compound; system; theory; remark; surface stress along the cell's 5.08 Å edge (positive if tensile) [N/m]; surface stress perpendicular to the cell's 5.08 Å edge (positive if tensile) [N/m]; magnitude of the shear surface stress along the cell's 5.08 Å edge [N/m]
slab model of the tetragonal ZrO2 (110) surface (P42/nmc, free-standing, 6 cation layers); top and bottom surfaces each with 2 H2O added per 26 Å², Miller indices of the 3.6 × 3.6 × 5.2 Å cell; r²SCAN+rVV10; not checked against measurements; -0.72; 0.23; 0.01